Calculated properties

We ran r2SCAN+rVV10 on Cd1 Nb1 O7 V1 Zn1 in #1 (biaxial ε∥ = -3%, (001) plane) and found that its electron effective mass is 2.11 m_0.

We ran TASK on ZrCoAs in F-43m and found that its electron effective mass is 1.91 m_0.